DFT results

- AlInPSb (P3m1, no. 156): PET-MAD-S 1.6 (machine-learned potential) C44 22.57 GPa
- MgCdZn2O4 (P3m1): MACE-MPA-0 (machine-learned potential) C44 26.90 GPa, ν_VRH 0.359, polycrystalline P-wave velocity 5.399 km s⁻¹, transverse acoustic velocity v_T in polycrystalline form 2.532 km s⁻¹, θ_D from elastic constants 357.3 K
- SnPt2Mn2Sb (R3m, no. 160): SevenNet-l3i5 (machine-learned potential) C44 21.91 GPa
- AlGaNP (R3m, no. 160): PET-MAD-S 1.6 (machine-learned potential) C44 45.99 GPa
- InGaSe2 (R3m): PET-MAD-S 1.6+D3(BJ) (machine-learned potential) C44 10.37 GPa
- CdCoO2 (R-3m): PET-OMat-S (machine-learned potential) C44 48.90 GPa
- Zn2SeTe (P3m1, no. 156): PET-OMAD-S (machine-learned potential) C44 20.45 GPa
- TaRbCs2O8 (I-42m, no. 121): MACE-MPA-0 (machine-learned potential) C44 13.88 GPa, ω_max(Γ) of the simulation cell 820.4 1/cm, enthalpy of mixing ΔH_mix from the I-42m end members Rb3TaO8 and Cs3TaO8 3.913 meV per atom, ν_VRH 0.313, polycrystalline P-wave velocity 3.355 km s⁻¹, transverse acoustic velocity v_T in polycrystalline form 1.749 km s⁻¹
- potassium bismuthate (R-3, no. 148): MACE-MPA-0 (machine-learned potential) C44 14.89 GPa, ω_max(Γ) of the simulation cell 552.2 1/cm, ν_VRH 0.302, polycrystalline P-wave velocity 3.665 km s⁻¹, transverse acoustic velocity v_T in polycrystalline form 1.953 km s⁻¹, θ_D from elastic constants 247.6 K
- BiSbSeTe2 (R3m, no. 160): PET-MAD-S 1.6+D3(BJ) (machine-learned potential) C44 21.88 GPa, ν_VRH 0.250
- Ta2NbC3 (P-3m1): PET-OMAD-S (machine-learned potential) C44 195.8 GPa
- lutetia (R-3c, no. 167): DFT (PBEsol) C44 75.26 GPa, ν_VRH 0.304, polycrystalline P-wave velocity 5.126 km s⁻¹, transverse acoustic velocity v_T in polycrystalline form 2.718 km s⁻¹, θ_D from elastic constants 380.5 K; vs experiment: Lu2O3 (Mn2O3 type, Ia-3): Poisson's ratio = 0.287 (polycrystal, 293 K, 96% dense, resonance), longitudinal speed of sound = 5.073 km/s (polycrystal, 293 K, 96% dense, resonance), transverse speed of sound = 2.772 km/s (polycrystal, 293 K, 96% dense, resonance), Debye temperature = 376.1 K (polycrystal, 293 K, from elastic constants, 96% dense)
- WMoS4 (P-6m2): PBE+D3(BJ) C44 21.45 GPa, ν_VRH 0.203
- Zn2PBr (P3m1, no. 156): SevenNet-l3i5+D3(BJ) (machine-learned potential) C44 5.34 GPa, ν_VRH 0.350
- In3ScO6 (R3, no. 146): DFT (PBEsol) C44 65.66 GPa, ω_max(Γ) of the simulation cell 603.5 1/cm, ν_VRH 0.328, polycrystalline P-wave velocity 6.345 km s⁻¹, transverse acoustic velocity v_T in polycrystalline form 3.210 km s⁻¹, θ_D from elastic constants 461.6 K
- GaInSSe (P63mc, no. 186): MACE-MPA-0+D3(BJ) (machine-learned potential) C44 16.11 GPa, ν_VRH 0.245
- In3NiPd (P3m1, no. 156): PET-OMat-S (machine-learned potential) C44 41.94 GPa, ν_VRH 0.311, polycrystalline P-wave velocity 4.014 km s⁻¹, transverse acoustic velocity v_T in polycrystalline form 2.102 km s⁻¹, θ_D from elastic constants 260.1 K
- CaCoNiAs2 (I-4m2): MACE-MPA-0 (machine-learned potential) C44 29.27 GPa
- CoFe2Mn (P4mm, no. 99): MACE-MPA-0 (machine-learned potential) C44 126.7 GPa, ν_VRH 0.273, polycrystalline P-wave velocity 5.809 km s⁻¹, transverse acoustic velocity v_T in polycrystalline form 3.248 km s⁻¹, θ_D from elastic constants 474.2 K
- PbEuS2 (R-3m, no. 166): MACE-MPA-0 (machine-learned potential) C44 32.94 GPa, ν_VRH 0.291
- InGaAl2O6 (R3): SevenNet-l3i5 (machine-learned potential) C44 87.44 GPa, ν_VRH 0.282, polycrystalline P-wave velocity 7.647 km s⁻¹, transverse acoustic velocity v_T in polycrystalline form 4.216 km s⁻¹, θ_D from elastic constants 649.0 K
- InGa5As6 (P31m): SevenNet-l3i5 (machine-learned potential) C44 24.36 GPa, ν_VRH 0.281, estimated Vickers hardness (empirical correlation) 4.186 GPa, polycrystalline P-wave velocity 4.223 km s⁻¹, transverse acoustic velocity v_T in polycrystalline form 2.330 km s⁻¹, θ_D from elastic constants 265.3 K
- ZrCoNiSi2 (I-4m2): MACE-MPA-0 (machine-learned potential) C44 108.9 GPa, ν_VRH 0.271, polycrystalline P-wave velocity 6.826 km s⁻¹, transverse acoustic velocity v_T in polycrystalline form 3.824 km s⁻¹, θ_D from elastic constants 530.4 K
- wurtzite AlAs (P63mc): revPBE C44 31.90 GPa